Computed values

With HSE06-D3(BJ)//r2SCAN+rVV10 with a ωB97M-V cluster correction, we obtain for the reaction O-WF4(OH)* + H2O → O-WF3(OH)2* + HF (co-reactant's ligand exchange; following O-H* + WF6 → O-WF5* + HF and then O-WF5* + H2O → O-WF4(OH)* + HF; the grafted W is bonded to one O of the surface) on α-cristobalite SiO2(101) with 4.9 single silanols per nm² (1.63 nm² cell) (remark: r2SCAN+rVV10 missed its lab check on barriers) a transition-state energy above the adsorbed reactants of 1.38 eV, a saddle-point energy relative to the reactant asymptote of 0.56 eV and a reverse barrier from the adsorbed products of 0.72 eV.